{"compound": "grain boundary diffusion of Bi along the Σ5 (210)[001] symmetric tilt grain boundary in fcc Cu", "method": "RPBE", "remark": "the same calculation in r2SCAN missed its lab check", "solute segregation energy from the preferred site in bulk copper (negative for binding) [eV]": -1.58}